First-principles data

At the r²SCAN on HSE06 geometries level, a pair made of substitutional In on the Hf site and H at an interstitial site in monoclinic HfO2 (space group P21/c) (charge +1, spin 1/2, about C1 symmetry, nucleus: O with 3 Hf at 2.09 to 2.14 Å and 1 O at 2.32 Å, 2.32 Å from the atom with the most spin) (remark: in a test radical the isotropic part was over 25% off the all-electron value) shows a ¹⁷O hyperfine coupling (Axx + Ayy + Azz)/3 of -59.8 MHz and a uniaxial hyperfine constant b of the oxygen-17 nucleus (A∥ = a + 2b) of -51.2 MHz.
At the r²SCAN on HSE06 geometries level, a pair made of substitutional F on the O site and H at an interstitial site in theta-Al2O3 (charge -1, spin 1/2, on the O site with 3 Al at a mean 1.83 Å, about C1 symmetry, nucleus: O with 3 Al at 1.76 to 1.79 Å, 1.76 Å from the atom with the most spin) (remark: this charge is never the stable one; in a test radical the isotropic part was over 25% off the all-electron value) shows a ¹⁷O hyperfine coupling (Axx + Ayy + Azz)/3 of -143 MHz and a uniaxial hyperfine constant b of the oxygen-17 nucleus (A∥ = a + 2b) of -10.7 MHz.